| Compound | Theory | Stretched Si-C bond length in the TS geometry (bond breaking) [Å] | Rigid-slab imaginary frequency at the first-order saddle point, given as a positive number [cm^-1] | net QTAIM charge on the adsorbate in the transition state [e] | E_ZPE(TS) − E_ZPE(IS) [eV] |
|---|---|---|---|---|---|
| reaction cyclo[CH(Si)CHCHCHCH]* → (Cp)* + Si* on Mo/Si-terminated tetragonal MoSi2(110) | rev-vdW-DF2 | 2.51 | 90 | -0.23 | -0.04 |